[r2SCAN] K₂SrMgP₂ (space group P-4m2): calculated bandgap = 1.66 eV
[PBEsol] KNaTiWN4 (space group I-4): static k value = 15.3